First-principles data

C12H17NO3S in P-1, no. 2 by r2SCAN+rVV10 -> quadrupole coupling size (S) 1.83 MHz, highest NQR line (S) 0.946 MHz
PbGaBrCl2 in P21/m, no. 11 by r2SCAN+rVV10 -> hole mass (at 2° from a) 1.4 m_e, hole mass (at 2° from the normal to the ab plane) 3.2 m_e, hole mass (along b) 6.4 m_e
AgSn4Se8 in R-3m by r2SCAN+rVV10 -> mean Bader basin volume (Ag) 18.5 Å³, mean Bader basin volume (Sn) 17.4 Å³, mean Bader basin volume (Se) 31.1 Å³
Cs6SrBr8 in R-3, no. 148 by r2SCAN+rVV10 -> bulk modulus 15 GPa
Ti6ZnIn in P4/mmm by r2SCAN -> mean Bader charge (Ti) 0.53 e, mean Bader charge (Zn) -1.54 e, mean Bader charge (In) -1.65 e
C11H6Cl2FN in P-1 by r2SCAN+SOC -> valence spin splitting 0.00 meV, valence spin splitting coefficient α 0.00 eV Å, conduction spin splitting 0.00 meV, conduction spin splitting coefficient α 0.00 eV Å
La2WC2 in P42/mnm, no. 136 by r2SCAN -> interband ε2 (3 eV) 12, interband ε2 (5 eV) 9.7
Mg2Au2Al in P4/mbm, no. 127 by r2SCAN -> nearest neighbours (Au–Al) 2.64 Å, nearest neighbours (Mg–Au) 2.71 Å
Na2LiCrBr6 in R3, no. 146 by r2SCAN+U+rVV10 shifted to the HSE06 gap -> refractive index at 589 nm (across c) 1.93, refractive index at 589 nm (along c) 1.91
TlVF2 in R-3m, no. 166 by r2SCAN+U+rVV10 -> magnetic moment 0.00 μB/atom
HfPdZn4 in P6/mmm, no. 191 by r2SCAN (remark: metallic, and in good metals electrons carry most of the heat) -> electronic thermal conductivity by Wiedemann Franz at 300 K 41 W/(m K), bulk over shear modulus 2.24, longitudinal sound speed 4.56 km/s, transverse sound speed 2.41 km/s, mean sound speed 2.70 km/s, Debye temperature 324 K, minimum lattice thermal conductivity 0.85 W/(m K)
VPd2Cu2 in C2/m, no. 12 by r2SCAN -> quadrupole coupling size (Pd) 81.1 MHz, highest NQR line (Pd) 24.3 MHz, field gradient Vzz (Cu) -1.58 ×10²¹ V/m², field gradient's asymmetry (Cu) 0.59, quadrupole coupling size (Cu) 8.40 MHz, highest NQR line (Cu) 4.44 MHz
AgMg5S6 in C2/m, no. 12 by r2SCAN -> states at the Fermi level per eV per atom of its element (Ag 4d) 0.85, states at the Fermi level per eV per atom of its element (S 3p) 0.54
MnFe2F8 in I-42m, no. 121 by r2SCAN+U -> formation energy -2.69 eV/atom
ThPt4Ge12 in Im-3, no. 204 by r2SCAN -> bulk modulus 125 GPa
Bi6TaO12 in R-3, no. 148 by r2SCAN -> quadrupole coupling size (Ta) 88.4 MHz, highest NQR line (Ta) 19.0 MHz
Zr2PN in P63/mmc, no. 194 by r2SCAN -> mean Bader charge (Zr) 1.79 e, mean Bader charge (P) -1.63 e, mean Bader charge (N) -1.96 e
MgZnO2 in R-3m, no. 166 by r2SCAN -> bulk over shear modulus 1.94, longitudinal sound speed 7.54 km/s, transverse sound speed 4.17 km/s, mean sound speed 4.64 km/s, Debye temperature 653 K, minimum lattice thermal conductivity 2.0 W/(m K)
BaSn4(PO4)6 in R-3, no. 148 by r2SCAN shifted to the HSE06 gap -> refractive index at long wavelengths 1.64, electronic permittivity 2.68, refractive index at 589 nm 1.65, birefringence at long wavelengths 0.018, birefringence at 589 nm 0.018, Abbe number 66
RbInSn2Cl6 in C2/c by r2SCAN+rVV10 -> mean Bader charge (Rb) 0.88 e, mean Bader charge (In) 0.78 e, mean Bader charge (Sn) 1.26 e, mean Bader charge (Cl) -0.70 e
La4N2Se2S in C2/m, no. 12 by r2SCAN -> elastic constant (C46) -3.1 GPa
Cu6SnSi in Pmm2 by r2SCAN -> elastic constant (C11) 241 GPa, elastic constant (C12) 118 GPa, elastic constant (C13) 106 GPa, elastic constant (C22) 160 GPa, elastic constant (C23) 113 GPa, elastic constant (C33) 196 GPa
C15H11NO2 in P21, no. 4 by r2SCAN+rVV10 shifted to the HSE06 gap -> onset of direct absorption at 1 per μm 2.83 eV, calculated onset above band gap 0.09 eV, onset of direct absorption at 10 per μm 3.01 eV, direct absorption at 589 nm 0.00 per μm, efficiency of an ideal solar cell 0.5 μm thick by direct absorption 6.0 %
FeSi-type RuSi in P213 by r2SCAN -> gap slope with pressure 2.0 meV/GPa, calculated gap slope with log volume -0.45 eV, calculated least direct gap slope with log volume -0.31 eV, hydrostatic bulk modulus 222 GPa